DFT results

* AuCd-type MoPt, at T = 300 K: r2SCAN 3rd-order/2nd-order force ratio in percent for thermal displacements with classical statistics 14, 4ph percentage of the scattering rate of heat-carrying modes 10, Wigner coherence term as a percentage of total κL 0.00
* Zr9S2 (I4_1/amd), at T = 600 K: r2SCAN 3rd-order/2nd-order force ratio in percent for thermal displacements with classical statistics 21, 4ph percentage of the scattering rate of heat-carrying modes 5, Wigner coherence term as a percentage of total κL 17